[r2SCAN+rVV10] amorphous Ta2O5 with 4.7 OH/nm², reaction O-AlEt2* + H2O → O-AlEt(OH)* + C2H6 (co-reactant's ligand exchange; following O-H* + AlEt3 → O-AlEt2* + C2H6; the grafted Al is bonded to one O and one OH of the surface), in-plane supercell area 1.27 nm² (remark: not checked against measurements; one patch of a glass that a learned potential made): adsorption energy before reaction (negative if bound) = -0.91 eV, reaction energy (from the separated reactants to the separated products) = -1.49 eV, reaction energy (from the separated reactants to the adsorbed products, before desorption) = -1.88 eV, desorption energy of the gaseous product = 0.39 eV
[HISS] oxygen vacancy with 2 incorporated hydrogen atoms near the interface of monoclinic HfO2(001) on amorphous SiO2, interface 1, 5.9 Å deep in the monoclinic HfO2 (remark: one site in one model; a metastable level in HSE06; the passivant doesn't stay bonded at the defect; the same calculation in HSE06 missed its lab check): transition level above valence band of monoclinic HfO2 (+4/+3) = 3.95 eV
[DFT (r2SCAN)] amorphous In-Ga-Zn oxide (In:Ga:Zn = 1:2:1), O atom (bonded to 3 Ga; 3.76 Å from the defect) at interstitial H (charge +1; as a hydroxyl; nearest metals Ga at 2.4 Å, Ga at 2.4 Å, Zn at 2.6 Å, Zn at 2.7 Å and In at 2.8 Å) (remark: not checked against measurements; a learned potential made the glass; without the cell's charged background, about 0.2 eV higher per unit of positive charge; with the core hole its sign may differ): initial-state O 1s binding-energy shift (relative to its element's mean in the defect-free film) = 0.00 eV, initial-state O 1s binding-energy shift (relative to the same atom without the defect) = -0.01 eV
[RPBE on r2SCAN+rVV10 geometries] a shorted capacitor of polar (Pca21) HfO2 (001) between Mo(110) electrodes, 8 cation planes thick, bcc Mo strained to fit the film, abrupt single-domain model, polarization counted from cubic fluorite, with 1 O removed for each outermost cation at its top interface, polarized toward the top interface (remark: not checked against measurements): out-of-plane electric field in the film (negative if it opposes the polarization) = -5.6 MV/cm
[rev-vdW-DF2] Rh(CH2CHCH2)3 adsorbed on the Rh(211) surface precovered with 11.2 × 10^14 H atoms/cm², slab cell with a surface area of 1.78 nm² (remark: this method missed its lab check on clean surfaces; an adsorbed state may be short-lived; it may split as it lands): change in adsorption energy from the clean surface (positive if weaker) = 1.77 eV
[PBEsol ΔSCF on HSE06 geometries] amorphous SiO2 with an orthorhombic Hf0.5Zr0.5O2(100) overlayer, Zr atom (bonded to 6 O at 2.07 to 2.33 Å; 2.1 Å from the defect's centre; 4.0 Å into the orthorhombic Hf0.5Zr0.5O2 from the interface) at an O vacancy (charge 0; 4.5 Å into the orthorhombic Hf0.5Zr0.5O2 from the interface) in a stack (remark: atoms' shifts narrowly missed their lab check; one small model of the interface; the alloy is an ordered stand-in): core-level Zr 3d binding-energy shift (relative to the same atom without the defect) = -0.87 eV, initial-state part of the Zr 3d shift (relative to the same atom without the defect) = -0.24 eV, final-state (screening) part of the Zr 3d shift (relative to the same atom without the defect) = -0.63 eV
[harmonic transition-state theory on r2SCAN+rVV10//rev-vdW-DF2] reaction cyclo[CH2CH2CH2CHCHCH]* → chd* + H* on Mo/Si-terminated tetragonal MoSi2(110), chd: 1,3-cyclohexadiene (remark: the same calculation in rev-vdW-DF2 missed its lab check on barriers): log10 of the forward rate constant in s⁻¹ (200 °C) = 9.1, log10 of the forward rate constant in s⁻¹ (300 °C) = 9.7, log10 of the forward rate constant in s⁻¹ (400 °C) = 10.2, log10 of the backward rate constant in s⁻¹ (300 °C, per site at unit coverages) = 8.0
[r2SCAN+rVV10] h-BN monolayer (free-standing) with a four-atom hole from one N and its three neighbours, 6 rim atoms each holding one H, plus one Cl atom, at the penetration transition state (remark: within the noise): harmonic wavenumber of the guest with the sheet held still (3rd highest mode, negative if imaginary) = -85 cm-1
[r2SCAN+rVV10//rev-vdW-DF2] CNH* → NH* + C* step on the Si-terminated (210) surface of HfSi (axes b < c < a) (remark: the same calculation in rev-vdW-DF2 missed its lab check; the surface itself rearranges; a much lower path may exist): activation barrier from the adsorbed reactant = 1.32 eV
[LAK on r2SCAN geometries] amorphous In-Ga-Zn oxide (In:Ga:Zn = 2:1:2), O atom (bonded to 1 In, 1 Ga and 1 Zn; 3.33 Å from the defect) at an O vacancy (charge 0; the missing O was bonded to 1 In and 3 Zn; nearest metals Zn at 1.5 Å, In at 1.9 Å, Zn at 2.3 Å, Zn at 2.5 Å and Zn at 3.7 Å) (remark: such values missed their lab check; a learned potential made the glass): quadrupole coupling C_Q of ¹⁷O = 4.98 MHz
[DFT (r2SCAN)] amorphous In-Ga oxide (In:Ga = 1:5), O atom (bonded to 1 In and 2 Ga; 2.94 Å from the defect) at interstitial H (charge +1; as a hydroxyl; nearest metals Ga at 2.3 Å, Ga at 2.5 Å, In at 2.5 Å, Ga at 2.6 Å and Ga at 3.0 Å) (remark: such values missed their lab check; a learned potential made the glass): quadrupole coupling C_Q of ¹⁷O = 6.37 MHz, field-gradient asymmetry η = 0.28
[HSE06 on r2SCAN geometries] glassy Ga2O3, O atom (bonded to 3 Ga at 1.83 to 1.87 Å), quenched sample no. 5, free of defects (remark: such values missed their lab check; a learned potential made the glass): quadrupole coupling C_Q of ¹⁷O = 6.57 MHz
[rev-vdW-DF2] bare Ru(0001), band of the umbrella of CH3 bonded to O (one mode per cell) at the reacting site before the step OMe* → H2C=O* + H* (earlier: OMe is adsorbed alone), 1.0 nm² cell (remark: such values missed their lab check in r2SCAN+rVV10): harmonic wavenumber = 1396 cm-1
[PW6B95-D3(BJ)//ωB97X-D3(BJ)] oxygen-transfer redox reaction Mo(CH2CHCHCH2)2(g) + N2O(g) → MoO(CH2CHCHCH2)2(g) + N2(g) (remark: the same calculation in ωB97M-V missed its lab check on transition metals' reaction enthalpies): reaction enthalpy at 298 K = -390.7 kJ/mol
[TASK on r2SCAN+rVV10 geometries] substitutionally N-doped HfS2 (P-3m1, 1.04% of S sites, 3.1×10²⁰ cm⁻³), bulk layered host at its undoped r2SCAN+rVV10 lattice constants, regularly spaced neutral dopants, without spin-orbit effects (remark: not checked against measurements): Fermi level below the valence band edge (undoped host with as many holes in jellium) = 0.055 eV
[hybrid DFT (HSE06)] monoclinic zirconia [P21/c], Nb-Y pair (Nb_{Zr}–Y_{Zr}), charge -1, spin 1/2, about C1 symmetry, nucleus: O with 3 Zr at 2.12 to 2.29 Å and 1 Nb at 2.20 Å, 2.2 Å from the atom with the most spin (remark: the sign means little, as η is near 1): quadrupole coupling eQVzz/h of ¹⁷O = -1.12 MHz, field-gradient asymmetry η = 0.92